* YSc2MgZn4 (R-3m): r2SCAN meta-GGA electrons per atom (filled shells, Y 4d) 2.8, band centre from the Fermi level (filled shells, Y 4d) -1.82 eV, electrons per atom (filled shells, Sc 3d) 2.2, band centre from the Fermi level (filled shells, Sc 3d) -1.53 eV, electrons per atom (filled shells, Zn 3d) 9.9, band centre from the Fermi level (filled shells, Zn 3d) -7.33 eV
* RbTlGa2I4 (P2/m): r2SCAN+rVV10 electrons per atom (filled shells, Rb 4p) 6.0, band centre from the valence band top (filled shells, Rb 4p) -10.65 eV, electrons per atom (filled shells, Tl 6s) 2.0, band centre from the valence band top (filled shells, Tl 6s) -4.60 eV, electrons per atom (filled shells, Tl 6p) 1.0, electrons per atom (filled shells, Ga 4s) 2.0
* ScNiPtSn (#216): r2SCAN meta-GGA electrons per atom (filled shells, Sn 5s) 1.4, band centre from the Fermi level (filled shells, Sn 5s) -8.71 eV, electrons per atom (filled shells, Sn 5p) 3.1, band centre from the Fermi level (filled shells, Sn 5p) -4.11 eV
* CeMnPuO6 (P42nm): r2SCAN+U electrons per atom (filled shells, Pu 6d) 1.4, band centre from the valence band top (filled shells, Pu 6d) -3.94 eV, electrons per atom (filled shells, Pu 5f) 4.7, band centre from the valence band top (filled shells, Pu 5f) -2.26 eV, electrons per atom (filled shells, O 2p) 4.7, band centre from the valence band top (filled shells, O 2p) -3.13 eV